Computed values

* Mn1 Sc1 Si1 in Pnma, no. 62: DFT (PBEsol) mass density 4.718 g/cc, mean distance to the closest neighbouring atom 2.484 Å, lattice parameter a 6.586 Å, unit-cell parameter b 3.631 Å, unit-cell edge length c 7.534 Å, mean Si-site bond distance (CN = 9) 2.590 Å; vs observed: Mn1 Sc1 Si1 (Fe2P type, P-62m): density 4.44 g/cm³ (X-ray density, X-ray diffraction)
* C3 Ge3 Hf1 Ta5 in P3m1, no. 156: DFT (r2SCAN) mass density 10.73 g/cc, mean distance to the closest neighbouring atom 2.237 Å, lattice parameter a 3.220 Å, unit-cell edge length c 23.04 Å, mean Hf-site bond distance (CN = 10) 3.065 Å
* zinc diphosphide in R3m, no. 160: r2SCAN+rVV10 mass density 4.486 g/cc, mean distance to the closest neighbouring atom 2.422 Å, lattice parameter a 3.313 Å, unit-cell edge length c 14.87 Å, mean Zn-site bond distance (CN = 12) 2.964 Å; vs observed: ZnP2 (phase not stated): density 3.51 g/cm³
* Cu2 Pt9 Ti1 in I4/mmm, no. 139, I4/mmm configuration, 56% heteroatomic pairs: DFT (r2SCAN) mass density 18.22 g/cc, mean distance to the closest neighbouring atom 2.730 Å, lattice parameter a 5.506 Å, unit-cell edge length c 23.22 Å
* Cu1 O4 Sn1 Zn2 in Pmm2, no. 25: DFT (r2SCAN) mass density 5.619 g/cc, mean distance to the closest neighbouring atom 1.968 Å, lattice parameter a 3.379 Å, unit-cell parameter b 6.894 Å, unit-cell edge length c 4.783 Å, mean Cu-site bond distance (CN = 4) 1.982 Å
* Ba1 P2 Zr1 in P4/nmm, no. 129: DFT (PBEsol) mass density 4.360 g/cc, mean distance to the closest neighbouring atom 2.627 Å, lattice parameter a 4.872 Å, unit-cell edge length c 9.321 Å, mean Zr-site bond distance (CN = 5) 2.526 Å
* N2 O1 Sc1 Ta1 in P4mm, no. 99: hybrid DFT (HSE06) mass density 6.342 g/cc, mean distance to the closest neighbouring atom 1.962 Å, lattice parameter a 3.817 Å, unit-cell edge length c 4.850 Å, mean Sc-site bond distance (CN = 4) 2.117 Å
* Hf2 Se3 in C2/m, no. 12: DFT (r2SCAN) mass density 8.753 g/cc, mean distance to the closest neighbouring atom 2.631 Å, lattice parameter a 6.463 Å, unit-cell parameter b 11.18 Å, unit-cell edge length c 6.599 Å, conventional-cell β 109.0 deg
* Ag4 Nb1 in C2/m, no. 12: DFT (PBEsol) mass density 10.40 g/cc, mean distance to the closest neighbouring atom 2.825 Å, lattice parameter a 8.958 Å, unit-cell parameter b 4.167 Å, unit-cell edge length c 6.332 Å, conventional-cell β 134.9 deg
* Ga1 Mo4 Se4 Te4 in F-43m, no. 216, ε_biax = +1.5% in the (001) plane: DFT (PBEsol) mass density 7.070 g/cc, mean distance to the closest neighbouring atom 2.501 Å, distance from tellurium to the closest atom in its first coordination shell 2.551 Å, maximum first-shell bond length around tellurium 2.551 Å, (001) out-of-plane strain -1.721 %
* Hg5 Se4 Sn1 Te2 in Pmm2, no. 25: DFT (PBEsol) mass density 9.275 g/cc, mean distance to the closest neighbouring atom 2.866 Å, lattice parameter a 3.698 Å, unit-cell parameter b 11.88 Å, unit-cell edge length c 6.897 Å, mean Hg-site bond distance (CN = 6) 2.947 Å
* Nb3 O6 V1 in P6₃22, no. 182: DFT (r2SCAN) mass density 6.102 g/cc, mean distance to the closest neighbouring atom 2.084 Å, lattice parameter a 5.048 Å, unit-cell edge length c 10.49 Å, mean V-site bond distance (CN = 6) 2.069 Å
* common salt in R3m, no. 160: DFT (PBEsol) mass density 1.656 g/cc, mean distance to the closest neighbouring atom 2.670 Å, lattice parameter a 4.422 Å, unit-cell edge length c 41.52 Å, mean Na-site bond distance (CN = 4) 2.672 Å; vs observed: NaCl (rock salt, Fm-3m): density 2.2 g/cm³ (290 K)
* C1 Si3 Sn6 in R3m, no. 160: DFT (r2SCAN) mass density 5.072 g/cc, mean distance to the closest neighbouring atom 2.510 Å, lattice parameter a 4.198 Å, unit-cell edge length c 52.04 Å, mean first-shell distance at the Sn site 2.598 Å
* α-USrO₄: DFT (r2SCAN) mass density 7.857 g/cc, mean distance to the closest neighbouring atom 2.178 Å, lattice parameter a 3.921 Å, unit-cell edge length c 18.55 Å, mean Sr-site bond distance (CN = 8) 2.545 Å; vs observed: a = 3.99, c = 18.37 Å
* DyCuPb in P4/nmm: DFT (PBEsol) mass density 9.695 g/cc, mean distance to the closest neighbouring atom 2.885 Å
* C₆H₁₀S₆ in C2, no. 5, at 6 gigapascals: r2SCAN+D3(BJ) mass density 2.015 g/cc, mean distance to the closest neighbouring atom 1.288 Å, mean first-shell distance at the S site 1.639 Å
* TiMnIrRu in P-43m: DFT (r2SCAN) mass density 11.52 g/cc, mean distance to the closest neighbouring atom 2.636 Å, lattice parameter a 6.113 Å
* Ti2Ag3 in P4/nmm: DFT (r2SCAN) mass density 8.225 g/cc, mean distance to the closest neighbouring atom 2.798 Å, lattice parameter a 3.338 Å, unit-cell edge length c 15.19 Å, shortest interatomic distance involving Ag 2.790 Å
* Cu1 Ga2 Ti6 in P-62m, no. 189: DFT (r2SCAN) mass density 5.629 g/cc, mean distance to the closest neighbouring atom 2.622 Å, lattice parameter a 7.292 Å, unit-cell edge length c 3.140 Å, mean Cu-site bond distance (CN = 6) 2.494 Å
* O1 V2 in P-3m1, no. 164: DFT (r2SCAN) mass density 6.248 g/cc, mean distance to the closest neighbouring atom 2.076 Å, lattice parameter a 2.679 Å, mean V-site bond distance (CN = 3) 2.076 Å
* As1 Cd1 K4 P1 in R3m, no. 160: DFT (r2SCAN) mass density 2.386 g/cc, mean distance to the closest neighbouring atom 2.949 Å, lattice parameter a 5.734 Å, unit-cell edge length c 27.47 Å, mean Cd-site bond distance (CN = 2) 2.442 Å
* As3 Ga1 In4 N2 in Cm, no. 8: DFT (r2SCAN) mass density 6.108 g/cc, mean distance to the closest neighbouring atom 2.293 Å, lattice parameter a 21.11 Å, unit-cell parameter b 3.892 Å, unit-cell edge length c 5.333 Å, conventional-cell β 104.0 deg
* ordered Mg₀.₄Zn₀.₆Se₀.₂S₀.₂Te₀.₆ in C222₁, no. 20: DFT (r2SCAN) mass density 4.516 g/cc, mean distance to the closest neighbouring atom 2.563 Å, lattice parameter a 6.003 Å, unit-cell parameter b 30.14 Å, unit-cell edge length c 6.004 Å, mean Zn-site bond distance (CN = 4) 2.517 Å
* Cu2 Ge1 P4 Pb1 in I-4, no. 82: DFT (r2SCAN) mass density 5.428 g/cc, mean distance to the closest neighbouring atom 2.314 Å, lattice parameter a 5.430 Å, unit-cell edge length c 11.01 Å, mean Cu-site bond distance (CN = 4) 2.260 Å
* CdS in P63mc, started as P63mc: DFT (PBEsol) mass density 4.835 g/cc, mean distance to the closest neighbouring atom 2.525 Å, lattice parameter a 4.127 Å, unit-cell edge length c 13.46 Å, shortest interatomic distance involving Cd 2.524 Å; vs observed: CdS (hexagonal, P63mc): density 4.82 g/cm³ (298 K)
* MgBeZn2Se4 in Aem2: hybrid DFT (HSE06) mass density 4.497 g/cc, mean distance to the closest neighbouring atom 2.344 Å, lattice parameter a 7.935 Å, unit-cell parameter b 7.925 Å, unit-cell edge length c 11.28 Å
* Co3Ag3Sn2 in P-4m2: DFT (PBEsol) mass density 10.26 g/cc, mean distance to the closest neighbouring atom 2.650 Å, lattice parameter a 4.155 Å, unit-cell edge length c 6.914 Å, mean Ag-site bond distance (CN = 12) 2.798 Å
* C3 Sr2 in Pnnm, no. 58: hybrid DFT (HSE06) mass density 3.465 g/cc, mean distance to the closest neighbouring atom 1.861 Å, lattice parameter a 5.802 Å, unit-cell parameter b 7.305 Å, unit-cell edge length c 4.778 Å, mean Sr-site bond distance (CN = 5) 2.715 Å
* ordered Cd₀.₅Zn₀.₅GeO₂ in Cmmm, no. 65: DFT (r2SCAN) mass density 6.547 g/cc, mean distance to the closest neighbouring atom 2.250 Å, lattice parameter a 6.544 Å, unit-cell parameter b 9.208 Å, unit-cell edge length c 3.258 Å, mean Ge-site bond distance (CN = 6) 2.310 Å
* NpCo2Ge2 in I4/mmm: DFT (PBEsol) mass density 10.93 g/cc, mean distance to the closest neighbouring atom 2.450 Å, lattice parameter a 3.891 Å, unit-cell edge length c 10.04 Å, mean Co-site bond distance (CN = 4) 2.305 Å; vs observed: c = 9.556 Å (ThCr2Si2 type)
* Al10 Ta1 W1 in P312, no. 149: DFT (r2SCAN) mass density 5.665 g/cc, mean distance to the closest neighbouring atom 2.753 Å, lattice parameter a 4.908 Å, unit-cell edge length c 8.918 Å, mean Ta-site bond distance (CN = 12) 2.809 Å